| Crystal | Case | Method | Remark | Result |
|---|---|---|---|---|
| OH-terminated amorphous SiO₂ (4.1 OH nm⁻²) | reaction O-H* + Ru(tmm)(CO)3 → O-Ru(CO)3(tmm·H)* (Ru(tmm)(CO)3 = tricarbonyl(trimethylenemethane)ruthenium) at a full inhibitor layer of benzotriazole (bound by benzotriazole + OH* → C6H4N3* + H2O; 2.1 per nm²), less one molecule per cell,, 1.45 nm² supercell | r²SCAN+rVV10 | not checked against measurements; one patch of a glass that a learned potential made; the reference layer relaxed to a lower form; the slab has a lower form | reaction energy to the adsorbed products, relative to the separated reactants -0.75 eV |
| O-site vacancy in a low-density amorphous InGaZnO₄ model (5.24 g/cm³) | EF at CBM, ½O₂ as reference state, 168-atom structure no. 7 | HISS | a learned potential made the glass; not checked against measurements | formation energy of the most favorable site in the +2 charge state 3.21 eV; formation energy of the most favorable site in the 0 charge state 2.53 eV |
| monoclinic HfO₂ | interstitial W, charge +1, spin 1/2, about C1 symmetry, nucleus: O with 3 Hf at 2.03 to 2.12 Å, 2.93 Å from the atom with the most spin | HSE06 hybrid DFT | - | isotropic part of the ¹⁷O hyperfine tensor -21.1 MHz; axial component of the ¹⁷O hyperfine tensor, (A∥ − A_iso)/2 -4.02 MHz; ¹⁷O quadrupole coupling constant 0.95 MHz; asymmetry parameter of the electric-field-gradient (EFG) tensor 0.77; Voronoi atomic spin population ρ 0.038 electrons; local s-channel spin population (PAW-sphere projection) 0.002 electrons |
| thermal ALD of ruthenium on Ru(0001) with bis(ethylcyclopentadienyl)ruthenium as the precursor and H₂O as the co-reactant | doses: 10 Pa for 2 s then 100 Pa for 10 s, with 5 s purges | a mean-field microkinetic model on optB88-vdW//rev-vdW-DF2 (worse than guessing on published processes) | this model missed its lab check; the model has no sink for the precursor's carbon, so any that stays limits growth | lower bound of the atomic layer deposition temperature window, scanned over 50–400 °C 325 °C |